DFT results

With PBEsol, we obtain for InAlP2 (indium aluminum phosphide) (space group P-6m2) a θD from elastic constants of 246.5 K.